crystal, system, method, result
"gas-phase transition structure for abstraction by O from Pt(CH3)2(CO)2, forming Pt(CH2)(CH3)(CO)2 and OH", triplet path, ωB97X-D3(BJ), magnitude of the imaginary frequency 1220 cm-1; total Hirshfeld charge on the first reactant's atoms 0.16 e; net spin population on the first reactant's atoms 0.52
transition state of the gas-phase ligand exchange Rh(hfac)(CO)2 + AlCl3 → RhCl(CO)2 + Al(hfac)Cl2, "singlet path, step 2 of 2; hfac: hexafluoroacetylacetonate", ωB97X-D3(BJ), magnitude of the imaginary frequency 79 cm-1; Rh-Cl distance (additional bond between the two reactants) 2.78 Å; Rh-Cl Mayer bond order (additional bond between the two reactants) 0.28; total Hirshfeld charge on the first reactant's atoms 0.20 e
transition state of the gas-phase addition MoO2(acac)2 + BH3 → MoH(O)(BH2O)(acac)2, "singlet path, step 1 of 2; acac: acetylacetonate", ωB97X-D3(BJ), magnitude of the imaginary frequency 249 cm-1; Mo-B distance (additional bond between the two reactants) 2.72 Å; Mo-B Mayer bond order (additional bond between the two reactants) 0.14; total Hirshfeld charge on the first reactant's atoms 0.33 e
abstraction TS for ReCl5(g) + CH3(g) → ReCl4(g) + CH3Cl(g), quartet path, ωB97X-D3(BJ), magnitude of the imaginary frequency 306 cm-1; total Hirshfeld charge on the first reactant's atoms -0.10 e; net spin population on the first reactant's atoms 2.25
gas-phase Pt(CH3)2 + SiHCl3 → PtH(SiCl3)(CH3)2 oxidative addition transition state, "singlet path, step 2 of 2", ωB97X-D3(BJ), magnitude of the imaginary frequency 26 cm-1; total Hirshfeld charge on the first reactant's atoms 0.13 e
the transition state of the gas-phase oxidative addition IrCp + HI → IrHCpI, triplet path, ωB97X-D3(BJ), magnitude of the imaginary frequency 780 cm-1; total Hirshfeld charge on the first reactant's atoms -0.20 e; net spin population on the first reactant's atoms 1.77
transition state of the gas-phase abstraction Rh(Me-amd)(CO)2 + Br → Rh(CH3NC(CH2)NCH3)(CO)2 + HBr, "doublet path; Me-amd: N,N'-dimethylacetamidinate", ωB97X-D3(BJ), magnitude of the imaginary frequency 474 cm-1; total Hirshfeld charge on the first reactant's atoms 0.14 e; net spin population on the first reactant's atoms 0.73
transition state for protolytic elimination of HCl from Ti(CH3)Cl3 + (CH3)2NNH2 to form Ti(CH3N(CH3)NH)(CH3)Cl2 in the gas phase, singlet path, ωB97X-D3(BJ), magnitude of the imaginary frequency 107 cm-1; total Hirshfeld charge on the first reactant's atoms -0.43 e
"W(NH2)3Cl2 + NH3 → W(NH2)4Cl + HCl TS (protolysis, gas phase)", doublet path, ωB97X-D3(BJ), magnitude of the imaginary frequency 573 cm-1; total Hirshfeld charge on the first reactant's atoms -0.11 e; net spin population on the first reactant's atoms 0.98
transition state of the gas-phase ligand exchange TiHCpCl2 + SiH4 → TiH2CpCl + SiH3Cl, singlet path, ωB97X-D3(BJ), magnitude of the imaginary frequency 208 cm-1; Ti-Si distance (additional bond between the two reactants) 3.04 Å; Ti-Si Mayer bond order (additional bond between the two reactants) 0.25; total Hirshfeld charge on the first reactant's atoms 0.05 e
the transition state of the gas-phase ligand exchange NbBr5 + Al(N(CH3)2)3 → Nb(N(CH3)2)Br4 + Al(N(CH3)2)2Br, "singlet path, step 2 of 2", ωB97X-D3(BJ), magnitude of the imaginary frequency 27 cm-1; total Hirshfeld charge on the first reactant's atoms 0.01 e
"WCl5 + H2O2 → W(OOH)Cl4 + HCl TS (protolysis, gas phase)", doublet path, ωB97X-D3(BJ), magnitude of the imaginary frequency 776 cm-1; total Hirshfeld charge on the first reactant's atoms 0.00 e; net spin population on the first reactant's atoms 0.98